Computed values

formula  case  functional  remark  bond dissociation energy at 0 K [eV]
gas-phase dissociation CoCp(CO)2 → CoCp(CO) + CO  -  ωB97M-V//ωB97X-D3(BJ)  not checked against measurements; unsure, as CCSD(T) disagrees; the double hybrid and the other functionals disagree  1.11
the gas-phase dissociation RuCl2 → RuCl + Cl  -  PBE0-D3(BJ)//ωB97X-D3(BJ)  not checked against measurements  4.00
gas-phase dissociation ZnEt(NHMe) → Zn(NHMe) + C2H5  -  ωB97M-V//ωB97X-D3(BJ)  not checked against measurements  2.99
gas-phase dissociation AlMe(acac) → AlMe + acac  acac: acetylacetonato  B2GP-PLYP-D3(BJ)//ωB97X-D3(BJ)  not checked against measurements  4.17
dissociation of ScHCl2 into ScHCl and Cl in the gas phase  -  ωB97M-V//ωB97X-D3(BJ)  not checked against measurements  5.17
gas-phase dissociation GaMe2(nBu) → GaMe2 + nBu  -  B2GP-PLYP-D3(BJ)//ωB97X-D3(BJ)  not checked against measurements  3.05
dissociation of NiHCl into NiH and Cl in the gas phase  -  CCSD(T)//ωB97X-D3(BJ)  not checked against measurements  3.38
gas-phase dissociation MoO2Cl2(py) → MoO2Cl(py) + Cl  py: pyridine  PBE0-D3(BJ)//ωB97X-D3(BJ)  not checked against measurements  3.25
gas-phase dissociation SbPhCl2 → SbCl2 + Ph  -  r2SCAN-D4//ωB97X-D3(BJ)  not checked against measurements  2.68
gas-phase dissociation SiF4(PMe3) → SiF4 + PMe3  -  ωB97M-V//ωB97X-D3(BJ)  not checked against measurements  0.19
the gas-phase dissociation MoF2Cl3 → MoFCl3 + F  -  r2SCAN-D4//ωB97X-D3(BJ)  not checked against measurements  3.81
dissociation of AlCl(NH2)2 into Al(NH2)2 and Cl in the gas phase  -  ωB97M-V//ωB97X-D3(BJ)  not checked against measurements  5.36
the gas-phase dissociation MnF4 → MnF3 + F  -  ωB97M-V//ωB97X-D3(BJ)  not checked against measurements  2.26
gas-phase dissociation Si(iBu)Cl3 → Si(iBu)Cl2 + Cl  -  B2GP-PLYP-D3(BJ)//ωB97X-D3(BJ)  not checked against measurements  4.70
dissociation of ZnClBr into ZnCl and Br in the gas phase  -  CCSD(T)//ωB97X-D3(BJ)  not checked against measurements  3.94
dissociation of MoHCl3 into MoCl3 and H in the gas phase  -  r2SCAN-D4//ωB97X-D3(BJ)  not checked against measurements  2.50
gas-phase dissociation RhMe(CO)2 → RhMe(CO) + CO  -  PBE0-D3(BJ)//ωB97X-D3(BJ)  not checked against measurements  1.60
dissociation of ZrF(OH)2 into Zr(OH)2 and F in the gas phase  -  r2SCAN-D4//ωB97X-D3(BJ)  not checked against measurements; a ground state's spin is unsure  6.94
gas-phase dissociation WEtF5 → WEtF4 + F  -  B2GP-PLYP-D3(BJ)//ωB97X-D3(BJ)  not checked against measurements  4.26
the gas-phase dissociation (CF3)2CHOH → CF3CHOH + CF3  parent molecule: hexafluoroisopropanol  PBE0-D3(BJ)//ωB97X-D3(BJ)  not checked against measurements  3.56
the gas-phase dissociation SnH → Sn + H  -  CCSD(T)//ωB97X-D3(BJ)  not checked against measurements; an atom's spin-orbit lowering may be too small  2.52
dissociation of SiH3F into SiH2F and H in the gas phase  -  r2SCAN-D4//ωB97X-D3(BJ)  not checked against measurements  3.79
the gas-phase dissociation Sn(iPr)(NMe2)2 → Sn(iPr)(NMe2) + NMe2  -  ωB97M-V//ωB97X-D3(BJ)  not checked against measurements  1.11
reaction NiH(g) → Ni(g) + H(g)  -  ωB97M-V//ωB97X-D3(BJ)  not checked against measurements; the double hybrid and the other functionals disagree  2.97